DFT results

GGA-PBEsol run on Zr solute at the Σ9 (111)/(-1-15)[1-10] asymmetric tilt GB in fcc Cu, 1 solute atom per 1.00 nm² (remark: only its sign in r2SCAN was checked against measurements) finished: ΔW_sep per solute atom (Rice-Wang), solute at the most stable site of either fracture surface, negative for embrittlement = 0.26 eV
RPBE run on Mn incorporated on the Si sublattice where Si-terminated CoSi2(111) meets N-terminated WC-type TaN(0001) in a coincidence lattice, area per solute 0.86 nm², supercell with 7:12 surface cells, rotation angle 10.9°, in-plane strains in TaN of -2.2% and -2.2% (remark: the same calculation in r2SCAN missed its lab check; an idealized interface, with no sites tried inside the TaN; a lower structure may exist; the clean interface may be only metastable; the conductor would break within itself first; the fracture surfaces are metastable) finished: change in ideal work of separation per segregant atom, Rice-Wang thermodynamic model, segregant on the TaN fracture surface (negative if embrittling) = 0.16 eV
GGA-PBEsol run on Pt at the Cu(111)/TaN(0001) coincidence interface with N-terminated WC-type TaN, area per solute 0.66 nm², supercell with 4:3 surface cells, rotation angle 30°, in-plane strains in TaN of -0.6% and -0.6% (remark: the same calculation in r2SCAN missed its lab check; an idealized interface, with no sites tried inside the TaN; the fracture surfaces are metastable) finished: Rice-Wang change in cleavage work per impurity atom (negative when embrittling), impurity left on the Cu side of the cleaved interface = -0.10 eV
r²SCAN run on Ti at the coincidence interface of Mo(110) with Ti(0001), one impurity atom per 1.05 nm², near-coincidence match of 15:14 surface cells, in-plane rotation 0.4°, misfit accommodated by straining the titanium 1.4% and -0.6% (remark: this method missed its lab check; an idealized interface, with no sites tried inside the Ti; the partner has distorted; a lower, rearranged form isn't counted; the host has moments that may be an artifact) finished: Rice-Wang change in cleavage work per impurity atom (negative when embrittling), impurity left on the Mo side of the cleaved interface = -0.26 eV, ΔW_sep (solute on the Mo fracture surface) = -0.04 J m-2
GGA-PBEsol run on Mn at the coincidence interface of Mo(110) with Ru(0001), one solute atom per 1.05 nm², matched at 15:16 surface cells, rotated by 24.7°, Ru strained by 3% and 0.9% (remark: the same calculation in r2SCAN missed its lab check; an idealized interface, with no sites tried inside the Ru) finished: Rice-Wang change in cleavage work per impurity atom (negative when embrittling), impurity left on the Mo side of the cleaved interface = -0.02 eV
r²SCAN run on Sn at the Ir/β-Si3N4 coincidence phase boundary, (111) plane of Ir against (0001) plane of β-Si3N4, area per solute 1.60 nm², supercell with 25:3 surface cells, rotation angle 30°, in-plane strains in Si3N4 of 3.2% and 3.2% (remark: this method missed its lab check; an idealized interface, with no sites tried inside the Si3N4; the fracture surfaces are metastable) finished: Rice-Wang change in cleavage work per impurity atom (negative when embrittling), impurity left on the Ir side of the cleaved interface = -0.60 eV, ΔW_sep (solute on the Ir fracture surface) = -0.06 J m-2
RPBE run on Cu at the coincidence interface of Mo(110) with Si-terminated 3C-SiC(111), one solute atom per 0.84 nm², matched at 6:5 surface cells, rotated by 19.5°, SiC strained by 2.3% and 0.2% (remark: the same calculation in r2SCAN missed its lab check; an idealized interface, with no sites tried inside the SiC) finished: Rice-Wang change in cleavage work per impurity atom (negative when embrittling), impurity left on the Mo side of the cleaved interface = -0.76 eV
GGA-PBEsol run on palladium segregated at the Mo(110)∥TiN(001) coincidence interface, area per solute 0.84 nm², supercell with 12:10 surface cells, rotation angle 26.2°, in-plane strains in TiN of -1.9% and -4.1% (remark: the same calculation in r2SCAN missed its lab check; an idealized interface, with no sites tried inside the TiN; the fracture surfaces are metastable) finished: Rice-Wang change in cleavage work per impurity atom (negative when embrittling), impurity left on the Mo side of the cleaved interface = -0.62 eV
r²SCAN run on P substituting for Si at the coincidence interface of Si-terminated CoSi2(111) with Si-terminated 3C-SiC(111), one solute atom per 1.10 nm², matched at 9:13 surface cells, rotated by 13.9°, SiC strained by 1.5% and 1.5% (remark: this method missed its lab check; an idealized interface, with no sites tried inside the SiC; includes a transfer of charge that parted faces wouldn't have) finished: change in ideal work of separation per segregant atom, Rice-Wang thermodynamic model, segregant on the SiC fracture surface (negative if embrittling) = 0.24 eV, solute-induced change in the work of separation per unit area, with the solute left on the SiC fracture surface = 0.03 J m-2
RPBE run on Cr at the Σ5 (210)[001] symmetric tilt grain boundary in fcc Rh, one solute atom per 0.81 nm² (remark: only its sign in r2SCAN was checked against measurements) finished: ΔW_sep per solute atom (Rice-Wang), solute at the most stable site of either fracture surface, negative for embrittlement = 0.00 eV
GGA-PBEsol run on Zr segregated to the coincidence interface between Cu(111) and Ru(0001), one impurity atom per 0.72 nm², near-coincidence match of 13:12 surface cells, in-plane rotation 16.1°, misfit accommodated by straining the ruthenium -2.7% and -2.7% (remark: the same calculation in r2SCAN missed its lab check; an idealized interface, with no sites tried inside the Ru; the conductor would break within itself first) finished: Rice-Wang change in cleavage work per impurity atom (negative when embrittling), impurity left on the Ru side of the cleaved interface = 0.02 eV
GGA-PBEsol run on B substituting for Si at the coincidence interface of Pnma NiSi(010) with Ta-terminated WC-type TaN(0001), area per solute 1.42 nm², supercell with 5:19 surface cells, rotation angle 7.4°, in-plane strains in TaN of 3.5% and -3% (remark: the same calculation in r2SCAN missed its lab check; an idealized interface, with no sites tried inside the TaN; the conductor would break within itself first) finished: change in ideal work of separation per segregant atom, Rice-Wang thermodynamic model, segregant on the NiSi fracture surface (negative if embrittling) = -0.13 eV
RPBE run on As incorporated on the Si sublattice where Si-terminated NiSi2(111) meets Ta-terminated WC-type TaN(0001) in a coincidence lattice, area per solute 0.88 nm², supercell with 7:12 surface cells, rotation angle 10.9°, in-plane strains in TaN of -1% and -1% (remark: the same calculation in r2SCAN missed its lab check; an idealized interface, with no sites tried inside the TaN; the conductor would break within itself first) finished: change in ideal work of separation per segregant atom, Rice-Wang thermodynamic model, segregant on the NiSi2 fracture surface (negative if embrittling) = -0.70 eV
RPBE run on Ge substituting for Al at the Σ3 (112)[1-10] symmetric tilt grain boundary in RhAl with the CsCl structure, 1 solute atom per 0.87 nm² (remark: not checked against measurements) finished: ΔW_sep per solute atom (Rice-Wang), solute at the most stable site of either fracture surface, negative for embrittlement = -1.04 eV
RPBE+D4 run on Mn in place of Sc at the Al3Sc(111)/2L graphene coincidence interface, one solute atom in 0.87 nm², cells matched 3:16 at the surfaces, in-plane twist 30°, graphene strains 1.8% and 1.8% (remark: the same calculation in r2SCAN missed its lab check; an idealized interface, with no sites tried inside the graphene) finished: change in ideal work of separation per segregant atom, Rice-Wang thermodynamic model, segregant on the Al3Sc fracture surface (negative if embrittling) = 0.01 eV
r²SCAN run on Nb impurity at the coincidence-matched Cu(111)/Ta(110) (bcc) heterointerface, one impurity atom per 0.78 nm², near-coincidence match of 14:10 surface cells, in-plane rotation 10.2°, misfit accommodated by straining the tantalum 3.1% and -2.7% (remark: this method missed its lab check; an idealized interface, with no sites tried inside the Ta; the conductor would break within itself first) finished: Rice-Wang change in cleavage work per impurity atom (negative when embrittling), impurity left on the Ta side of the cleaved interface = 0.75 eV, ΔW_sep (solute on the Ta fracture surface) = 0.16 J m-2
r²SCAN run on Sn solute at the Σ7(321)[-111] STGB of fcc Ir, 1 solute atom per 0.83 nm² (remark: only its sign was checked against measurements) finished: change in Griffith work of interfacial separation per solute atom (Rice-Wang, negative if embrittling), solute kept at the site where cleavage finds it = -1.68 eV, W_sep(segregated) − W_sep(clean), as-cleaved solute position = -0.32 J m-2
r²SCAN run on substitutional Ta on the Al site at the NiAl(110)/Ru(0001) coincidence interface, one impurity atom per 0.93 nm², near-coincidence match of 8:15 surface cells, in-plane rotation 30°, misfit accommodated by straining the ruthenium -0.2% and -2.2% (remark: this method missed its lab check; an idealized interface, with no sites tried inside the Ru; the conductor would break within itself first) finished: change in ideal work of separation per segregant atom, Rice-Wang thermodynamic model, segregant on the NiAl fracture surface (negative if embrittling) = 0.28 eV, solute-induced change in the work of separation per unit area, with the solute left on the NiAl fracture surface = 0.05 J m-2
RPBE run on Ti substituting for Si at the Σ11 (113)[1-10] symmetric tilt grain boundary in fluorite NiSi2, one solute atom per 0.72 nm² (remark: not checked against measurements; the cut leaves faces that lie above the crystal's plain ones) finished: ΔW_sep per solute atom (Rice-Wang), solute at the most stable site of either fracture surface, negative for embrittlement = 0.89 eV
r²SCAN run on In at the coincidence interface of Ru(0001) with bcc Ta(110), one solute atom per 0.76 nm², matched at 6:5 surface cells, rotated by 19.5°, Ta strained by 0.2% and -1.8% (remark: this method missed its lab check; an idealized interface, with no sites tried inside the Ta; the conductor would break within itself first) finished: Rice-Wang change in cleavage work per impurity atom (negative when embrittling), impurity left on the Ta side of the cleaved interface = -1.12 eV, ΔW_sep (solute on the Ta fracture surface) = -0.24 J m-2
r²SCAN run on Sn at the coincidence-site interface formed by Ru(0001) and 3C-SiC(111) with Si termination, area per solute 0.76 nm², supercell with 4:3 surface cells, rotation angle 30°, in-plane strains in SiC of 1.4% and 1.4% (remark: this method missed its lab check; an idealized interface, with no sites tried inside the SiC) finished: Rice-Wang change in cleavage work per impurity atom (negative when embrittling), impurity left on the Ru side of the cleaved interface = -1.66 eV, ΔW_sep (solute on the Ru fracture surface) = -0.35 J m-2
RPBE run on Mg at the Mo(110)/TaN(0001) coincidence interface with Ta-terminated WC-type TaN, area per solute 1.05 nm², supercell with 15:14 surface cells, rotation angle 0.4°, in-plane strains in TaN of 1.4% and -0.7% (remark: the same calculation in r2SCAN missed its lab check; an idealized interface, with no sites tried inside the TaN) finished: Rice-Wang change in cleavage work per impurity atom (negative when embrittling), impurity left on the Mo side of the cleaved interface = -1.17 eV
GGA-PBEsol run on Ti occupying Sc sites at the coincidence-lattice interface of Al3Sc(111) against N-terminated TiN(111), area per solute 0.87 nm², supercell with 1:4 surface cells, rotation angle 0°, in-plane strains in TiN of -3.4% and -3.4% (remark: the same calculation in r2SCAN missed its lab check; an idealized interface, with no sites tried inside the TiN; the conductor would break within itself first) finished: change in ideal work of separation per segregant atom, Rice-Wang thermodynamic model, segregant on the TiN fracture surface (negative if embrittling) = -2.62 eV
RPBE run on Ge substituting for Al at the Σ3 (111)[1-10] symmetric tilt grain boundary in RuAl with the CsCl structure, 1 solute atom per 0.62 nm² (remark: not checked against measurements; the fracture surfaces are metastable) finished: ΔW_sep per solute atom (Rice-Wang), solute at the most stable site of either fracture surface, negative for embrittlement = -0.75 eV